Simulation summary

| Compound | Space group | System | Functional | Remark | Result | experiment |
|---|---|---|---|---|---|---|
| Fe2P-type Pd2Si | - | uniaxial strain ∥ [1-100]: +2.4% | LDA (VWN) | - | D(E) averaged from about 0.2 eV below to about 0.2 eV above E_F 0.212 states/eV per atom | - |
| CaCr4O7 | C2/c | - | PBE+U | - | lattice parameter a 13.59 Å; unit-cell parameter b 9.912 Å; c 5.323 Å; lattice parameter β (conventional cell) 105.7 degrees | - |
| 2H-SiC | P63mc | - | DFT (PBE) | - | frequency of the lowest Γ-point optical mode (negative values denote imaginary frequencies) 256.7 cm^-1; relative permittivity ε_r (electronic contribution, averaged over directions) 7.077; polarization-averaged long-wavelength refractive index 2.660; Δn (n_e − n_o) 0.069 | electronic permittivity 6.84 (2H, along c), refractive index 2.6686 (2H, at 500 nm); SiC (phase not stated): size of the birefringence 0.043 (single crystal, at 589 nm) |
| MoS2Se2V | P3m1 | -0.75% (0001) biaxial strain | PBE+D3(BJ) | - | V/N 18 Å³/atom | - |
| CuH2KO2 | C2 | 5 GPa | DFT (PBEsol) | - | CBM effective mass 0.77 m0 | - |
| IrMn | P4/mmm | - | LAK | doubtful | maximum spin magnetic moment on a single atom 3.245 μB | - |
| beta-Sn | - | (001) in-plane biaxial strain of +3%, no out-of-plane cell relaxation | DFT (PBE) | - | average distance from each atom to its closest neighbor 3.160 Å; shortest Sn–neighbor distance in the first coordination shell 3.160 Å; distance from Sn to its farthest first-shell neighbor 3.227 Å | - |
| wurtzite ZnO | P63mc | - | PBE0@PBE | - | computed lowest direct band-gap energy E_dir 3.185 eV | band gap 3.2 eV (bulk) |
| AlGaNP | Pmm2 | -1% (001) biaxial strain | DFT (PBE) | - | distance from P to its farthest first-shell neighbor 2.312 Å; lattice strain Δd/d_0 of the (001) planes 1.061 % | - |
| ordered W0.5Mo0.5SSe | P3m1 | - | optB88-vdW | - | direction-averaged hole mass m_h (harmonic mean) 0.764 m0 | - |
| HfO9Sr3TiZr | Amm2 | (100) in-plane biaxial strain of +1.5%, no out-of-plane cell relaxation | PET-OMAD-S (machine-learned potential) | - | strain-induced change in total energy 6.766 meV/atom; mean in-plane stress σ_∥ (positive = tensile) 5.286 GPa | - |
| B2InN3 | Fmm2 | - | HSE06@PBE | - | computed band-gap energy 3.2 eV | - |
| ZrSi3C2Ge2 | R3m | at 12 GPa | DFT (PBEsol) | - | V/N 14 Å³/atom | - |
| Br4Cu5F | I4/mmm | 3 GPa | DFT (PBEsol) | - | V/N 17 Å³/atom | - |
| L12 PdCu3 | Pm-3m | - | r2SCAN meta-GGA | - | bulk modulus K 167 GPa | - |
| La2MnO7Ti | Cmc21 | - | r2SCAN meta-GGA | - | maximum spin magnetic moment on a single atom 2.810 μB | - |
| AgCdO4P | Cmcm | - | MACE-MPA-0+D3(BJ) (machine-learned potential) | - | V/N 13 Å³/atom | - |
| Al2O6ScY | P-3m1 | +2.4% (10-10) biaxial strain | HSE06 hybrid DFT | - | computed lowest direct band-gap energy E_dir 5.781 eV | - |
| Y2ScIn3N6 | C2 | +2.4% uniaxial strain along [001], other dimensions held | r2SCAN meta-GGA | - | strain-induced change in total energy 7.121 meV/atom; axial stress under uniaxial loading (tensile positive) 7.458 GPa | - |
| ordered Cd0.5Hg0.5S0.5Se0.5 | R3m | - | PET-OMAD-S (machine-learned potential) | - | V/N 27 Å³/atom | - |
| AlInO3 | R32 | +0.5% (0001) biaxial strain | HSE06@PBE | - | computed band-gap energy 4.1 eV | - |
| Al2Te3 | Cc | - | PET-MAD-S 1.6 (machine-learned potential) | - | V/N 33 Å³/atom | - |
| BrGaS | - | two-dimensional (2D) nanosheet | vdW-DF-cx | - | frequency of the lowest Γ-point optical mode (negative values denote imaginary frequencies) 53.91 cm^-1 | - |
| GaLiSSe | - | two-dimensional (2D) nanosheet, cell parameters taken from InGaSSe | DFT (PBE) | - | average distance from each atom to its closest neighbor 2.461 Å; thickness t measured between outermost atomic centres 4.158 Å | - |